Formula	Case	Functional	Remark	Binding energy of the reactant on the surface before reaction (negative if bound) [eV]	net reaction energy including product desorption, relative to the separated reactants [eV]	Energy of reaction at the most favorable site found, from isolated reactants to desorbed products [eV]	Energy of the adsorbed products relative to the separated reactants, before desorption [eV]
amorphous SiO₂ film surface carrying 4.1 fluorine atoms per nm²	etch step (*O)SiF3 + Cl2(g) → *OCl + SiClF3(g) (Cl2 breaking the last Si-O back bond; once the site has reacted with 2 HF), initial bond lengths at one Si site: Si–F 1.56, 1.57, 1.57 Å, Si–O 1.60 Å, cell area 1.45 nm²	rev-vdW-DF2//r2SCAN+rVV10	not checked against measurements; one patch of a glass that a learned potential made; one site of one small amorphous model; the surface is metastable, as it has a lower form	-0.17	1.64	1.27	1.44